crystal, symmetry, functional, computed band gap [eV]
Rb₂NiPu₃O₁₂, "R3̄m, No. 166", r2SCAN meta-GGA, 0.79